Q: What does AM05 give for Ag₄Au₄Al [Cm, No. 8] (remark: doubtful: it includes the strain energy of another functional's geometry)?
A: The E_mix (ref. Ag₈Al and Au₈Al, both I4/mmm) is -45.84 meV/atom.

Q: What does r2SCAN+D3(BJ) give for Al₅InGa₂Te₄Se₄ [Pm, No. 6]?
A: The electron band mass is 0.18 m_e.

Q: What does HSEsol give for a Sc₄BBrCl₄(010) slab [C2/m, No. 12] (5.3-Å-thick slab) (remark: doubtful: it includes the strain energy of another functional's geometry)?
A: The surface energy per unit area is 1.04 J/m2.

Task: estimate the optB88-vdW result for the Li_Sn defect in 2H-tin disulfide [P3̄m1, No. 164] (1 of 9 replaced) (remark: doubtful: the moment doesn't fit the electron count, so bands are partly filled on this k-mesh).
Answer: calculated widest DOS gap near the Fermi level EF 0.874 eV and calculated E_gap (HOMO-LUMO) 0.000 eV
Experiment gives undoped SnS2 (P-3m1) a band gap of 2.2 eV (298 K, direct).